First-principles data

formula & space group & method & vibrational free energy (50 K) [meV/atom] & vibrational free energy (100 K) [meV/atom] & vibrational free energy (200 K) [meV/atom] & vibrational free energy (298 K) [meV/atom] & vibrational free energy (600 K) [meV/atom] & vibrational free energy (1000 K) [meV/atom] \\
\hline
Mn5O9F & P1 & r²SCAN+U+rVV10 & 79 & 78 & 72 & 61 & -9 & -154 \\
C$_3$N$_2$Ti$_6$ & C2/m, no. 12 & r2SCAN meta-GGA & 79 & 79 & 74 & 64 & -3 & -145 \\
InSbSe4 & P2/m & r²SCAN+rVV10 & 23 & 18 & -7 & -43 & -197 & -461 \\
Na3Fe2S4 & Pnma & r2SCAN meta-GGA & 35 & 31 & 14 & -14 & -142 & -370 \\